β-tungsten diphosphide; DFT (PBEsol); near-Fermi-level density of states (DOS, window half-width ≈ 0.2 eV) 0.182 states/eV per atom; relative total energy (C2/m phase taken as zero) -6.56 meV per atom
MoWCd<sub>2</sub>O<sub>8</sub> (#3), uniaxial strain ∥ [001]: +1.2%; PBE+rVV10L (remark: doubtful: the k-points may have missed a band edge, or a crossing of bands); electron band mass 1.53 m0
SnGeO4 (P2/c), -1.2% biaxial strain in the (100) plane; B3LYP; theoretical band-gap energy 3.98 eV
Sn<sub>2</sub>LaKO<sub>6</sub> (#123), (001) biaxial strain, ε = +1.6%; r2SCAN meta-GGA; (001) out-of-plane strain -0.921 %
B<sub>2</sub>NAs (#164), using the B<sub>2</sub>NP cell parameters; rVV10; near-Fermi-level density of states (DOS, window half-width ≈ 0.2 eV) 0.239 states/eV per atom
ordered CdSe<sub>0.375</sub>Te<sub>0.625</sub> (#6), ordered Pm structure with 46% unlike-atom pairs; DFT-LDA; theoretical band-gap energy 0.20 eV
Na<sub>6</sub>NP (#187); DFT (PBEsol); ρ 1.909 g/cm^3; mean nearest-neighbour distance 2.640 angstrom; unit cell dimension a 4.718 angstrom; lattice constant c 8.252 angstrom; average nearest-neighbor distance at the 5-coordinate P site 2.748 angstrom
2H-copper indium oxide, (0001) biaxial strain, ε = -2%; DFT (PBEsol); strain energy per atom 7.370 meV per atom; average in-plane stress (σ<sub>xx</sub> + σ<sub>yy</sub>)/2 (tensile > 0) -4.002 GPa
Cs2Sn2Cl3Br3 (Pmm2), +2.4% biaxial strain in the (001) plane; PET-OMAD-S (machine-learned potential); V/N 36.7 A^3/atom
Al2NP (P3m1), +2% biaxial strain in the (0001) plane, other dimensions held; DFT (PBEsol) (remark: without LO-TO splitting); maximum zone-center phonon frequency (no LO-TO splitting) 632 cm^-1
Mg<sub>2</sub>GeSiO<sub>6</sub> (#9), (010) biaxial strain, ε = -1.2%; DFT (PBEsol); distance from magnesium to the furthest atom in its first coordination sphere 2.347 angstrom; (010) out-of-plane strain 1.028 %
L10 FeNi (#123), (001) in-plane biaxial strain of +1%, no out-of-plane cell relaxation; PET-OMat-S (machine-learned potential); min. optical phonon freq. at Γ (imag. as negative) 198.0 cm^-1